SnCdGe2O7 (Imma), neutral tin on the cadmium site, 44 atoms per supercell, pure elements as reference; SevenNet-l3i5 (machine-learned potential); defect formation energy 0.5 eV
La5Ag2Sb (I4/mcm), neutral N interstitial, 32-atom cell, from the pure elements; DFT (PBEsol); defect formation energy -2.6 eV
BiLa2SbTe2 (P-4m2), neutral bismuth on the tellurium site, 24 atoms per supercell, pure elements as reference; DFT-LDA (remark: doubtful: it includes the strain energy of another functional's geometry); defect formation energy 1.8 eV
GaZr4Si (I422), neutral vacant silicon site, 24 atoms per supercell, pure elements as reference; r2SCAN+D3(BJ); defect formation energy 3.8 eV
ZrLi2Cs2Se4 (C222), neutral vacant cesium site, 36 atoms per supercell, pure elements as reference; hybrid DFT (HSE06) (remark: doubtful: it includes the strain energy of another functional's geometry); defect formation energy 3.8 eV
Zn5Pd (P-62m), neutral vacant zinc site (next to 3 Pd and 9 Zn), Pd-rich environment, 36 atoms per supercell; hybrid DFT (HSE06) (remark: doubtful: it includes the strain energy of another functional's geometry); defect formation energy 0.6 eV
Ga3In4Ba (P4/mmm), neutral vacant indium site, 32 atoms per supercell, pure elements as reference; PET-OMat-S (machine-learned potential); defect formation energy 0.6 eV
ordered In0.75Ga0.25P0.75As0.25 (P3m1), neutral vacant phosphorus site (next to 4 In), 32 atoms per supercell, pure elements as reference; hybrid DFT (HSE06) (remark: doubtful: it includes the strain energy of another functional's geometry); defect formation energy 2.7 eV
Nb3Ti4 (P2_1/m), neutral titanium on the niobium site (site 2 of 3), Nb-rich environment, 28 atoms per supercell; DFT (r2SCAN); defect formation energy 0.0 eV
CdZnSeTe (I212121), neutral Te-on-Zn antisite, 32-atom cell, from the pure elements; rev-vdW-DF2 (remark: doubtful: it includes the strain energy of another functional's geometry); defect formation energy 2.7 eV
ordered Ga0.125Al0.875As0.5Sb0.5 (R3), neutral gallium on the arsenic site (next to 3 Al and 1 Ga), 32 atoms per supercell, pure elements as reference; hybrid DFT (HSE06) (remark: doubtful: it includes the strain energy of another functional's geometry); defect formation energy 1.7 eV
VZrO4 (P2/c), neutral vacant vanadium site, 24 atoms per supercell, pure elements as reference; DFT (PBEsol); defect formation energy 7.5 eV
Cd2Pb3S5 (C2/m), neutral cadmium on the lead site (site 2 of 2), 30 atoms per supercell, pure elements as reference; SevenNet-0 (machine-learned potential); defect formation energy 0.1 eV
Sc3RhZn8 (Cm), neutral Sc vacancy (next to 3 Rh, 1 Sc and 12 Zn), 36-atom cell, from the pure elements; DFT (r2SCAN); defect formation energy 3.3 eV
ordered Cd0.8Zn0.2Se0.2Te0.8 (Cm), neutral vacant tellurium site (site 1 of 4), 30 atoms per supercell, pure elements as reference; hybrid DFT (HSE06) (remark: doubtful: it includes the strain energy of another functional's geometry); defect formation energy 2.6 eV
Ba6Mg2In (Fmmm), neutral Ba vacancy (next to 9 Ba, 2 In and 2 Mg), 27-atom cell, from the pure elements; MACE-MPA-0 (machine-learned potential); defect formation energy 1.1 eV
Al2PtRu (P4/mmm), neutral aluminum on the ruthenium site, 32 atoms per supercell, pure elements as reference; DFT (PBEsol); defect formation energy 2.1 eV
Ga2Rh3Mn (P-3m1), neutral manganese on the rhodium site (next to 6 Ga and 2 Mn), 36 atoms per supercell, pure elements as reference; AM05 (remark: doubtful: it includes the strain energy of another functional's geometry); defect formation energy 1.5 eV
antimony sulfide bromide (Pnma), neutral antimony on the sulfur site, 24 atoms per supercell, pure elements as reference; SevenNet-l3i5+D3(BJ) (machine-learned potential); defect formation energy 1.4 eV
SnGa3Au4Ba2 (P-4m2), neutral vacant barium site, 30 atoms per supercell, pure elements as reference; hybrid DFT (HSE06) (remark: doubtful: it includes the strain energy of another functional's geometry); defect formation energy 3.2 eV
Rh3Mn2Mg (P4/mmm), neutral rhodium on the manganese site, 24 atoms per supercell, pure elements as reference; MACE-MPA-0 (machine-learned potential); defect formation energy 1.2 eV
ordered In0.2Al0.8N (Imm2), neutral vacant nitrogen site (next to 2 Al and 2 In), 50 atoms per supercell, pure elements as reference; hybrid DFT (HSE06) (remark: doubtful: it includes the strain energy of another functional's geometry); defect formation energy 3.2 eV
ordered Sn0.3125Ge0.5625Si0.125 (Cm), neutral tin on the germanium site (site 7 of 9), 48 atoms per supercell, pure elements as reference; DFT (r2SCAN); defect formation energy 0.0 eV
Si6GeSn5 (Cm), neutral vacant silicon site (site 4 of 6), 36 atoms per supercell, pure elements as reference; AM05 (remark: doubtful: it includes the strain energy of another functional's geometry); defect formation energy 0.7 eV
Zn2Mg2CsAs3 (P-4m2), neutral vacant magnesium site, 32 atoms per supercell, pure elements as reference; MACE-MPA-0+D3(BJ) (machine-learned potential); defect formation energy 1.8 eV
PbLa2I2 (P-3m1), neutral vacant iodine site, 35 atoms per supercell, pure elements as reference; rVV10 (remark: doubtful); defect formation energy 3.6 eV
SnPb2Se2Te (P3m1), neutral tin on the lead site (next to 3 Se and 3 Te), 24 atoms per supercell, pure elements as reference; WC (remark: doubtful: it includes the strain energy of another functional's geometry); defect formation energy 0.2 eV
InRh4NbMg2 (P4/mmm), neutral vacant niobium site, 32 atoms per supercell, pure elements as reference; MACE-MPA-0 (machine-learned potential); defect formation energy 2.7 eV
MgCa3Ba4 (P4/mmm), neutral vacant calcium site (12-fold site), 32 atoms per supercell, pure elements as reference; MACE-MPA-0 (machine-learned potential) (remark: doubtful: it relaxed to a cell whose proportions differ from the given one's by over 8%); defect formation energy 0.7 eV
Cd5MgTe6 (P-4m2), neutral interstitial cadmium, 24 atoms per supercell, pure elements as reference; DFT (r2SCAN) (remark: doubtful); defect formation energy 1.8 eV
AlGa6P3As4 (Imm2), neutral arsenic on the phosphorus site (site 3 of 3), 28 atoms per supercell, pure elements as reference; WC (remark: doubtful: it includes the strain energy of another functional's geometry); defect formation energy 0.2 eV
Al2GaSc4N7 (Cm), neutral vacant nitrogen site (site 3 of 7), 28 atoms per supercell, pure elements as reference; DFT (r2SCAN); defect formation energy 3.4 eV